- NbPtS4 [C2/m]: PBE+D3(BJ) density of states within about 0.2 eV of the Fermi energy 0.614 states/eV per atom
- Hg2AsI [P3m1]: TPSS calculated band gap 0.00 eV